## RbBaVSe$_{4}$ (P2$_{1}$/m)
r2SCAN+rVV10 shifted to the HSE06 gap results
calculated onset above band gap: 0.15 eV
onset of direct absorption at 10 per μm: 2.40 eV
direct absorption at 589 nm: 1.9 per μm
efficiency of an ideal solar cell 0.5 μm thick by direct absorption: 19.6 %

## Mg2CuSn (P21/m)
r²SCAN results
colour CIELAB (L*): 84
colour CIELAB (a*): 1
colour CIELAB (b*): -1
colour CIELAB (C*): 1

## Y2Pd4ZnSi3 (P-4m2)
r²SCAN results
reflectance (450 nm): 41 %
reflectance (550 nm): 51 %
reflectance (633 nm): 54 %
reflectance (650 nm): 57 %

## RuIrO4 (Cmmm)
HSE results
calculated band gap: 0.00 eV

## Na$_{2}$LiScBr$_{6}$ (R3)
r2SCAN+rVV10 results
distance to the next valence band: 0.00 eV

## Ca$_{4}$ZrN$_{4}$ (P$\bar{1}$)
HSE results
calculated least direct gap: 2.25 eV
calculated band gap with spin-orbit coupling: 2.15 eV

## ScMg$_{3}$Ni$_{4}$ (P4/mmm)
r²SCAN results
interband ε2 (0.5 eV): 78
interband ε2 (0.75 eV): 34
interband ε2 (1 eV): 24
interband ε2 (1.25 eV): 21
interband ε2 (1.5 eV): 16
interband ε2 (2 eV): 12

## C9H14N3O10S3Tb (P-1)
r2SCAN+rVV10 results
volume: 10.1 Å³ per atom

## Ti$_{6}$NiTe$_{2}$ (P$\bar{6}$2m)
r²SCAN results
resistivity times mean free path along worst axis: 136 ×10⁻¹⁶ Ω m²

## La$_{2}$IrCu (Amm2)
r²SCAN results
electrons per atom (filled shells, Cu 3d): 9.7
band centre from the Fermi level (filled shells, Cu 3d): -3.33 eV

## AgZn$_{4}$Ga (C2/c)
r²SCAN results
mean Bader basin volume (Ag): 18.5 Å³
mean Bader basin volume (Zn): 15.0 Å³
mean Bader basin volume (Ga): 16.7 Å³

## MnAu$_{4}$ (I4/m)
r²SCAN results
mean Bader charge (Mn): 1.09 e
mean Bader charge (Au): -0.27 e

## Pd$_{4}$Pt$_{2}$Au (C2/m)
r²SCAN results
calculated band gap with spin-orbit coupling: 0.00 eV

## PdPt7Bi2Sb2 (I4/mmm)
r²SCAN results
permittivity at 633 nm (ε1): -12
permittivity at 633 nm (ε2): 19

## CaAu8In3 (R3m)
r²SCAN results
absorption of a small sphere in water (400 to 700 nm): 19 μm²/μm³
absorption of a small sphere in water (700 to 1350 nm): 4.2 μm²/μm³

## HfTaMoO$_{6}$ (P$\bar{3}$1c)
HSE results
calculated band gap: 3.03 eV

## ZnRe$_{2}$O$_{8}$·4H$_{2}$O (P$\bar{1}$)
r2SCAN+rVV10 results
mean Bader basin volume (Zn): 8.6 Å³
mean Bader basin volume (Re): 11.2 Å³
mean Bader basin volume (O): 17.1 Å³
mean Bader basin volume (H): 1.8 Å³

## Sm$_{3}$FeAlS$_{7}$ (P6$_{3}$)
r²SCAN results
remark: 4f levels left out
energy above hull: 3 meV/atom
density: 4.92 g/cm³
net moment without 4f moments: 0.00 μB per formula unit

## Cs$_{3}$CdPu$_{2}$S$_{6}$ (C2/m)
r2SCAN+rVV10 results
sizes of spin moments (with spin-orbit coupling, Pu): 4.20 μB
net spin moment (with spin-orbit coupling): 8.69 μB per formula unit

## Y$_{8}$Bi$_{3}$Sb$_{3}$ (C2)
r2SCAN+rVV10 results
volume: 28.5 Å³ per atom

## K2Hf(PO4)2 (P-3)
r²SCAN results
shear modulus: 25.8 GPa
Young's modulus: 64.8 GPa
Poisson ratio: 0.26
density: 3.57 g/cm³
hydrostatic bulk modulus: 42.3 GPa
universal anisotropy index: 1.0

## ScNiRhZn (F$\bar{4}$3m)
r²SCAN results
plasma frequency: 3.77 eV
rms Fermi velocity: 3.72 ×10⁵ m/s
resistivity times mean free path: 15.2 ×10⁻¹⁶ Ω m²

## Sr$_{2}$La$_{6}$Cu$_{3}$IrO$_{16}$ (C2/m)
r2SCAN shifted to the HSE06 gap results
calculated onset above band gap: 0.38 eV
onset of direct absorption at 10 per μm: 2.28 eV
direct absorption at 589 nm: 3.4 per μm
efficiency of an ideal solar cell 0.5 μm thick by direct absorption: 20.6 %

## MoMnPt$_{14}$ (P4/mmm)
r²SCAN results
states at the Fermi level: 1.06 per eV per atom